Within PBE, ordered InAs0.5Sb0.5 (space group No. 115) (constrained to the In2PSb lattice) (remark: without LO-TO splitting) is found to have a highest phonon wavenumber at q = 0 (without LO–TO splitting) of 203 cm⁻¹.

Zn2SiO4-II was studied in PBE, where its CBM effective mass equals 0.32 m_e.